When In2GeSiO7 (space group Cm) (+1.5% strain applied along the [100] axis) is calculated with DFT-PBEsol, the longest O–neighbour distance in the first coordination sphere is 1.757 angstrom and the mean ε_trans is -0.479 %.

When HfZrTi2O8 (space group Pmm2) is calculated with DFT-PBEsol, the longest O–neighbour distance in the first coordination sphere is 2.179 angstrom.

We ran DFT-PBE on WMoO6 (space group Amm2) and found that its longest O–neighbour distance in the first coordination sphere is 1.907 angstrom.

We ran DFT-PBE on beta-TaNO (space group P21/c) (biaxial ε∥ = -3%, (001) plane) and found that its longest O–neighbour distance in the first coordination sphere is 2.207 angstrom and its (001) out-of-plane strain is 2.452 %.

We ran rev-vdW-DF2 on copper gallium oxide (space group Cmc21) (biaxial ε∥ = +4.5%, (010) plane) and found that its longest O–neighbour distance in the first coordination sphere is 2.292 angstrom and its (010) out-of-plane strain is -4.309 %.

We ran DFT-PBEsol on YScAl2O6 (space group P21/c) (2.5 GPa) and found that its longest O–neighbour distance in the first coordination sphere is 1.868 angstrom and its volume change is -1.667 %.

We ran rev-vdW-DF2 on Sn2OF2 (space group C2/m) (-1.5% strain applied along the [001] axis) and found that its longest O–neighbour distance in the first coordination sphere is 2.125 angstrom and its mean ε_trans is 0.615 %.

When W2MoO9 (space group Cmmm) is calculated with DFT-PBEsol, the longest O–neighbour distance in the first coordination sphere is 1.900 angstrom.

When Ba3Al2TiO8 (space group Cm) (+1% biaxial strain in the (001) plane) is calculated with DFT-PBEsol, the longest O–neighbour distance in the first coordination sphere is 2.059 angstrom and the (001) out-of-plane strain is -1.050 %.

When Ta2O5 (space group Pmm2) (+1.6% uniaxial strain along [010]) is calculated with DFT-PBE, the longest O–neighbour distance in the first coordination sphere is 2.150 angstrom and the mean ε_trans is -0.239 %.

When Pb3ZrTi2O9 (space group Cmm2) (+2.4% strain applied along the [010] axis) is calculated with DFT-PBE, the longest O–neighbour distance in the first coordination sphere is 2.115 angstrom and the mean ε_trans is -1.797 %.

We ran DFT-PBEsol on CaFeSi2O6 (space group C2/c) (-1% biaxial strain in the (100) plane) and found that its longest O–neighbour distance in the first coordination sphere is 1.690 angstrom and its (100) out-of-plane strain is 0.740 %.

We ran DFT-r2SCAN on NbVO5 (space group Cm) (biaxial ε∥ = -3.6%, (001) plane) and found that its longest O–neighbour distance in the first coordination sphere is 2.157 angstrom and its (001) out-of-plane strain is 5.920 %.

When monoclinic hafnium oxide (space group P21/c) (+1% strain applied along the [010] axis) is calculated with DFT-PBE (remark: doubtful), the longest O–neighbour distance in the first coordination sphere is 2.269 angstrom.

We ran DFT-PBE on Y2ScNbO7 (space group Cm) (biaxial ε∥ = +1.2%, (010) plane) and found that its longest O–neighbour distance in the first coordination sphere is 2.340 angstrom and its (010) out-of-plane strain is -1.532 %.

When GeSi2O6 (space group C2) (-3% strain applied along the [100] axis) is calculated with DFT-PBE, the longest O–neighbour distance in the first coordination sphere is 1.769 angstrom and the mean ε_trans is 0.552 %.

We ran DFT-PBEsol on Zr3Nb2O10 (space group C2/m) (-2.4% strain applied along the [100] axis) and found that its longest O–neighbour distance in the first coordination sphere is 2.574 angstrom and its mean ε_trans is 0.971 %.

When B-phase vanadium dioxide (biaxial ε∥ = +1%, (100) plane) is calculated with DFT-PBE, the longest O–neighbour distance in the first coordination sphere is 2.079 angstrom and the (100) out-of-plane strain is -1.107 %.

When WTiO4 (space group Pmn21) (2 GPa) is calculated with DFT-r2SCAN, the longest O–neighbour distance in the first coordination sphere is 2.070 angstrom and the volume change is -0.783 %.

We ran DFT-PBEsol on Si2As2O (space group Cmc21) (biaxial ε∥ = -0.75%, (100) plane) and found that its longest O–neighbour distance in the first coordination sphere is 1.674 angstrom and its (100) out-of-plane strain is 0.191 %.

When HfTi2VO8 (space group Pmmm) (-1% strain applied along the [001] axis) is calculated with DFT-PBE, the longest O–neighbour distance in the first coordination sphere is 2.053 angstrom and the mean ε_trans is 0.133 %.

We ran DFT-PBEsol on HfSnGe2O8 (space group Cmm2) (-2.4% biaxial strain in the (010) plane) and found that its longest O–neighbour distance in the first coordination sphere is 2.057 angstrom and its (010) out-of-plane strain is 0.784 %.

We ran DFT-PBEsol on aluminum tantalate (space group C2/m) (biaxial ε∥ = -1.2%, (001) plane) and found that its longest O–neighbour distance in the first coordination sphere is 2.150 angstrom and its (001) out-of-plane strain is 0.709 %.

When Ge3SiO8 (space group Cmmm) (biaxial ε∥ = +1%, (100) plane) is calculated with DFT-PBE, the longest O–neighbour distance in the first coordination sphere is 1.975 angstrom and the (100) out-of-plane strain is -0.322 %.